{"formula": "Ga2AlAs3 (11-20) surface", "sg": "P3m1, no. 156", "case": "10.2 Å thick layer", "xc": "DFT-LDA", "ionization potential [eV]": 5.17}
{"formula": "scotlandite (lead(II) sulfite)", "case": "(010) face, 5.3 Å thick layer", "xc": "GGA-PBEsol", "E_surf [J m⁻²]": 0.30}
{"formula": "CaZnCu4", "sg": "Cmmm, no. 65", "xc": "vdW-DF-cx", "N(E) within ~0.4 eV of E_F [states/eV per atom]": 0.410}
{"formula": "Ti3MoCo2 (110) surface", "sg": "Fmm2, no. 42", "case": "8.6 Å thick layer", "xc": "GGA-PBE", "E_surf [J m⁻²]": 2.31}